Calculated properties

[r2SCAN] additional S atom in a-Ti₃₅Al₁₅N₅₀, in one cell, at the most stable site, with nearby atoms Ti 2.35, Ti 2.39, Ti 2.45, Ti 2.50, Al 2.54, Ti 2.60 Å away (remark: a most stable site has a host atom moved to another place, and a lower one may have been missed; a learned potential made the glass): Bader charge on S = -1.44 e, rough estimate of the partial volume of sulfur = 2.5 Å^3, maximum host-atom displacement d_max (found for aluminum) = 2.35 angstrom
[r2SCAN on r2SCAN+rVV10 geometries] HfO₂(1̄11) (monoclinic, fluorinated, F coverage 18.3 nm⁻²), S atom (bonded to H and C, and to Hf of the surface) of intact adsorbed MeSH, adsorbed at an areal density of 0.76/nm² (remark: the surface is metastable, as it has a lower form; a bond of the surface opens): Bader atomic charge q(S) in the electronic ground state = -0.02 e, Bader charge of S with the core hole (hole charge included) = -0.03 e, ΔN_Bader of the adsorbate (core-hole state minus ground state, overestimates charge transfer) = 0.17
[r2SCAN] Ni₂Si (Pnma, No. 62), S in an interstitial position (Sᵢ), alternative low-energy site, S coordinated by 4 Ni and 2 Si, host Si displaced off lattice sites, 1.04 Å from the nearest ideal Si site: Bader charge on S = -1.05 e, sulfur atomic volume V from Bader partitioning = 13.6 Å^3
[r2SCAN on r2SCAN+rVV10 geometries] amorphous Al2O3 with 7.2 OH per nm², S atom (bonded to H and C, and to Al of the surface) of intact adsorbed HexSH, coverage 0.45 per nm² (remark: one small patch, and a learned potential made the glass; the surface is metastable, as it has a lower form): Bader atomic charge q(S) in the electronic ground state = -0.04 e, Bader charge of S with the core hole (hole charge included) = -0.09 e, ΔN_Bader of the adsorbate (core-hole state minus ground state, overestimates charge transfer) = 0.13